According to DFT-PBEsol, TiAg<sub>2</sub>Sb (P4/mmm) (with the lattice vectors of TiCu<sub>2</sub>Sb) has an electron-phonon resistivity at 300 K of 10.3 uOhm cm.